An In atom (bonded to 5 O; to 6 O without the defect; 2.32 Å from the defect) at an O vacancy (charge +2; the missing O was bonded to 2 In, 1 Ga and 1 Zn; nearest metals Ga at 2.2 Å, In at 2.3 Å, In at 2.6 Å, Zn at 3.7 Å and Zn at 3.7 Å) in underdense amorphous InGaZnO4 of density 5.53 g/cm³ was studied in LAK on r2SCAN geometries (remark: such values missed their lab check, which had only other elements; a learned potential made the glass; includes a lasting rearrangement of the glass), where its ¹¹⁵In quadrupolar coupling constant C_Q equals 118 MHz.